cubic ZnS, interstitial Ar atom (Ar_i), Δμ_i = 0 for all elements, relative to the elemental phases by rev-vdW-DF2 with HSE06 band edges (remark: a lower state may be missing; not checked against measurements) => formation energy for E_F in the middle of the band gap 4.60 eV, equilibrium charge state for a mid-gap Fermi level 0.00 e
stibnite Sb2S3, W dopant on a Sb site (W_Sb), 4c Wyckoff site, 5 S neighbors at an average of 2.70 Å, chemical potentials referenced to the elemental phases (Δμ_i = 0) by rev-vdW-DF2 with HSE06 band edges (remark: not checked against measurements) => formation energy for E_F in the middle of the band gap 0.71 eV, equilibrium charge state for a mid-gap Fermi level 2 e
luzonite Ga0.75Al0.25As, Pt dopant on a Ga site (Pt_Ga), ordered structure, atoms exchanged with the bulk elements by rev-vdW-DF2 with HSE06 band edges (remark: not checked against measurements) => formation energy for E_F in the middle of the band gap 1.90 eV, equilibrium charge state for a mid-gap Fermi level 0.00 e
c-BN, Nb dopant on a B site (Nb_B), Δμ_i = 0 for all elements, relative to the elemental phases by HSE06 (remark: a hybrid suits this metal reservoir poorly; not checked against measurements) => formation energy for E_F in the middle of the band gap 9.96 eV, equilibrium charge state for a mid-gap Fermi level 1 e, energy of formation for net charge +2 with the electron chemical potential at the VBM 5.26 eV, energy of formation for net charge +1 with the electron chemical potential at the VBM 7.07 eV, energy of formation for net charge 0 with the electron chemical potential at the VBM 10.44 eV
cubic ordered ZnSe0.25S0.75 [P-43m, #215], Sr dopant on a Zn site (Sr_Zn), ordered structure, atoms exchanged with the bulk elements by r2SCAN with HSE06 band edges (remark: not converged with the cell's size; not checked against measurements) => formation energy for E_F in the middle of the band gap -1.14 eV, equilibrium charge state for a mid-gap Fermi level 0.00 e
cubic ordered AlSb0.125As0.875 [F-43m, #216], Si dopant on a Sb site (Si_Sb), ordered structure, atoms exchanged with the bulk elements by rev-vdW-DF2 with HSE06 band edges (remark: not checked against measurements) => formation energy for E_F in the middle of the band gap 0.72 eV, equilibrium charge state for a mid-gap Fermi level -1 e
tetragonal ordered AlSb0.5As0.5 [P-4m2, #115], Gd dopant on an Al site (Gd_Al), ordered structure, atoms exchanged with the bulk elements by r2SCAN+rVV10 with HSE06 band edges (remark: the guest's 4f shell is frozen; not checked against measurements) => formation energy for E_F in the middle of the band gap -0.34 eV, equilibrium charge state for a mid-gap Fermi level 0.00 e
monoclinic BiSbTe3 [P2/m, #10], Zn dopant on a Bi site (Zn_Bi), ordered structure, atoms exchanged with the bulk elements by r2SCAN+rVV10 with HSE06 band edges (remark: an unsure finite-size correction; not checked against measurements) => formation energy for E_F in the middle of the band gap -0.01 eV, equilibrium charge state for a mid-gap Fermi level -1 e
Al7BN8 [Cm], Pd on B's site, an ordered alloy, in the growth that favours it most, with chemical potentials relative to the elements of -0.13 eV for Pd and -1.72 eV for B by r2SCAN with HSE06 band edges (remark: the host itself is unstable; the chemical potentials are unsure; not converged with the cell's size; not checked against measurements) => formation energy for E_F in the middle of the band gap 2.20 eV
cubic ordered Ga0.25Al0.75P [P-43m, #215], As dopant on a P site (As_P), ordered structure, atoms exchanged with the bulk elements by r2SCAN with HSE06 band edges (remark: not checked against measurements) => formation energy for E_F in the middle of the band gap 0.26 eV, equilibrium charge state for a mid-gap Fermi level 0.00 e
Aurivillius-phase SrBi2Ta2O9 [Cmc21, #36], In dopant on a Bi site (In_Bi), Δμ_i = 0 for all elements, relative to the elemental phases by r2SCAN with HSE06 band edges (remark: not checked against measurements) => formation energy for E_F in the middle of the band gap -0.18 eV, equilibrium charge state for a mid-gap Fermi level 0.00 e
cubic Sc2O3 [Ia-3], K on Sc's site, on the 8a site with 6 O neighbours at a mean 2.12 Å, with the pure elements as reservoirs by r2SCAN with HSE06 band edges (remark: not converged with the cell's size; not checked against measurements) => formation energy for E_F in the middle of the band gap 7.36 eV, equilibrium charge state for a mid-gap Fermi level -2 e
orthorhombic Si2CN4 [Aea2, #41], interstitial Pt atom (Pt_i), Δμ_i = 0 for all elements, relative to the elemental phases by r2SCAN with HSE06 band edges (remark: a lower state may be missing; not checked against measurements) => formation energy for E_F in the middle of the band gap 3.15 eV, equilibrium charge state for a mid-gap Fermi level 0.00 e
orthorhombic ordered Mg0.5Zn0.5O [Pmc21, #26], S dopant on an O site (S_O), ordered alloy structure, 2a position with a local environment of 2 Mg and 2 Zn at distances averaging 1.98 Å, each μ fixed at its elemental reference value by HSE06 (remark: not checked against measurements) => formation energy for E_F in the middle of the band gap 2.66 eV, equilibrium charge state for a mid-gap Fermi level 0.00 e, energy of formation for net charge +2 with the electron chemical potential at the VBM 1.27 eV, energy of formation for net charge 0 with the electron chemical potential at the VBM 2.66 eV
cubic ordered Ga0.75Al0.25P [P-43m, #215], Be dopant on an Al site (Be_Al), ordered structure, atoms exchanged with the bulk elements by r2SCAN with HSE06 band edges (remark: not checked against measurements) => formation energy for E_F in the middle of the band gap 0.72 eV, equilibrium charge state for a mid-gap Fermi level -1 e
cubic ordered Mg0.25Zn0.75Se [P-43m, #215], Si dopant on a Mg site (Si_Mg), ordered structure, atoms exchanged with the bulk elements by HSE06 (remark: not checked against measurements) => formation energy for E_F in the middle of the band gap 2.87 eV, equilibrium charge state for a mid-gap Fermi level 2 e, energy of formation for net charge +2 with the electron chemical potential at the VBM 0.23 eV, energy of formation for net charge 0 with the electron chemical potential at the VBM 4.18 eV
rutile MgF2 [P42/mnm], interstitial Ru, with the pure elements as reservoirs by r2SCAN with HSE06 band edges (remark: a lower state may be missing; an unsure finite-size correction; not checked against measurements) => formation energy for E_F in the middle of the band gap 6.41 eV, equilibrium charge state for a mid-gap Fermi level 2 e
1T-HfS2 [P-3m1, #164], Mn dopant on a Hf site (Mn_Hf), Δμ_i = 0 for all elements, relative to the elemental phases by rev-vdW-DF2 with HSE06 band edges (remark: not checked against measurements) => formation energy for E_F in the middle of the band gap 3.40 eV, equilibrium charge state for a mid-gap Fermi level 0.00 e
alpha-As2Se3, interstitial Au atom (Au_i), Δμ_i = 0 for all elements, relative to the elemental phases by HSE06 (remark: a lower state may be missing; not checked against measurements) => formation energy for E_F in the middle of the band gap 0.75 eV, equilibrium charge state for a mid-gap Fermi level 1 e, energy of formation for net charge +3 with the electron chemical potential at the VBM -0.30 eV, energy of formation for net charge +1 with the electron chemical potential at the VBM -0.27 eV, energy of formation for net charge -1 with the electron chemical potential at the VBM 2.87 eV
InAs, interstitial Co atom (Co_i), Δμ_i = 0 for all elements, relative to the elemental phases by r2SCAN+rVV10 with HSE06 band edges (remark: a lower state may be missing; not checked against measurements) => formation energy for E_F in the middle of the band gap 1.47 eV, equilibrium charge state for a mid-gap Fermi level 1 e
tetragonal ordered Mg0.5Zn0.5Se [P-4m2, #115], interstitial Ar atom (Ar_i), ordered structure, atoms exchanged with the bulk elements by HSE06 (remark: a lower state may be missing; not checked against measurements) => formation energy for E_F in the middle of the band gap 3.35 eV, equilibrium charge state for a mid-gap Fermi level 0.00 e, energy of formation for net charge +2 with the electron chemical potential at the VBM 1.84 eV, energy of formation for net charge 0 with the electron chemical potential at the VBM 3.35 eV
α-As2Te3 [C2/m], Nb on As's site, on the 4i site with 6 Te neighbours at a mean 2.87 Å, with the pure elements as reservoirs by rev-vdW-DF2 with HSE06 band edges (remark: not checked against measurements) => formation energy for E_F in the middle of the band gap -0.48 eV, equilibrium charge state for a mid-gap Fermi level 2 e
triclinic ordered GeSe0.25S0.75 [P-1, #2], C dopant on a S site (C_S), ordered alloy, Wyckoff position 2i, CN = 3 (Ge), d_avg = 2.43 Å, Δμ = 0 relative to the pure elements by r2SCAN+rVV10 with HSE06 band edges (remark: not checked against measurements) => formation energy for E_F in the middle of the band gap 3.24 eV, equilibrium charge state for a mid-gap Fermi level -2 e
cubic La2O3 [Ia-3], interstitial F, with the pure elements as reservoirs by HSE06 (remark: a lower state may be missing; not checked against measurements) => formation energy for E_F in the middle of the band gap -3.93 eV, equilibrium charge state for a mid-gap Fermi level -1 e, energy of formation for net charge -1 with the electron chemical potential at the VBM -1.46 eV